Within r2SCAN, a dilute Se impurity in WC-type NbN [P-6m2] is found to have a heat of solution of selenium on the nitrogen sublattice of 2.47 eV, a solution energy of Se on the N site at saturation of 3.90 eV and a misfit volume of substitutional selenium on the nitrogen sublattice of 13.9 Å^3.